Compound & Functional & Remark & Pressure [GPa] \\
\hline
amorphous silicon-carbon-hydrogen (13 at.% Si, 73 at.% C and 14 at.% H, ρ = 2.051 g/cm³) & r2SCAN+rVV10 & a learned potential made the glass & 0.6 \\
amorphous C69Si31 at 2.896 g/cm³ & r2SCAN+rVV10 & a learned potential made the glass & 4.2 \\
a-Si-C (47 at.% C, balance Si, ρ = 2.259 g/cm³) & r2SCAN+rVV10 & a learned potential made the glass & -9.6 \\
amorphous silicon-hydrogen (54 at.% Si and 46 at.% H, ρ = 1.704 g/cm³) & r2SCAN+rVV10 & a learned potential made the glass & 1.1 \\
amorphous silicon-nitrogen-hydrogen (72 at.% Si, 5 at.% N and 23 at.% H, ρ = 2.195 g/cm³) & r2SCAN+rVV10 & a learned potential made the glass & 2.8 \\
amorphous C48Si24H17N11 at 2.018 g/cm³ & r2SCAN+rVV10 & a learned potential made the glass & -2.4 \\
a-B$_{0.66}$N$_{0.26}$C$_{0.08}$ (ρ = 3.087 g/cm³) & r2SCAN+rVV10 & a learned potential made the glass; the glass is under strong stress & 17.3 \\
amorphous silicon-carbon-nitrogen-hydrogen (43 at.% Si, 21 at.% C, 27 at.% N and 9 at.% H, ρ = 2.811 g/cm³) & r2SCAN+rVV10 & a learned potential made the glass & -5.3 \\
a-B$_{0.56}$Si$_{0.22}$H$_{0.14}$O$_{0.08}$ (ρ = 1.694 g/cm³) & r2SCAN+rVV10 & a learned potential made the glass & -2.4 \\
amorphous Si48C24B17N11 at 2.721 g/cm³ & r2SCAN+rVV10 & a learned potential made the glass & -0.9 \\
amorphous silicon-hydrogen (58 at.% Si and 42 at.% H, ρ = 1.881 g/cm³) & r2SCAN+rVV10 & a learned potential made the glass & 2.7 \\
amorphous silicon-boron-hydrogen (48 at.% Si, 29 at.% B and 23 at.% H, ρ = 2.258 g/cm³) & r2SCAN+rVV10 & a learned potential made the glass & 4.6 \\
a-Si-N (34 at.% N, balance Si, ρ = 2.551 g/cm³) & r2SCAN+rVV10 & a learned potential made the glass & -2.1 \\
amorphous carbon-hydrogen (92 at.% C and 8 at.% H, ρ = 2.359 g/cm³) & r2SCAN+rVV10 & a learned potential made the glass & 0.6 \\
amorphous silicon-carbon-nitrogen-hydrogen (49 at.% Si, 23 at.% C, 19 at.% N and 9 at.% H, ρ = 2.643 g/cm³) & r2SCAN+rVV10 & a learned potential made the glass & -5.5 \\
amorphous carbon-hydrogen (72 at.% C and 28 at.% H, ρ = 2.498 g/cm³) & r2SCAN+rVV10 & a learned potential made the glass; the glass is under strong stress & 15.7 \\
a-SiN (atomic ratio Si:N = 90:10, ρ = 2.528 g/cm³) & r2SCAN+rVV10 & a learned potential made the glass & 3.5 \\
a-Si-N (38 at.% N, balance Si, ρ = 2.332 g/cm³) & r2SCAN+rVV10 & a learned potential made the glass & -5.7 \\
amorphous Si67C33 at 2.352 g/cm³ & r2SCAN+rVV10 & a learned potential made the glass & -6.6 \\
a-SiN (atomic ratio Si:N = 70:30, ρ = 2.268 g/cm³) & r2SCAN+rVV10 & a learned potential made the glass & -4.7 \\
amorphous silicon-nitrogen-hydrogen (36.4 at.% Si, 37.7 at.% N and 26 at.% H, ρ = 2.3 g/cm³) & r2SCAN+rVV10 & a learned potential made the glass & -1.2 \\
amorphous C56Si26H18 at 2.434 g/cm³ & r2SCAN+rVV10 & a learned potential made the glass & 1.3 \\
a-Si-C (16 at.% C, balance Si, ρ = 2.512 g/cm³) & r2SCAN+rVV10 & a learned potential made the glass & -0.3 \\
amorphous silicon-nitrogen-hydrogen (46 at.% Si, 19 at.% N and 35 at.% H, ρ = 1.956 g/cm³) & r2SCAN+rVV10 & a learned potential made the glass & 0.4 \\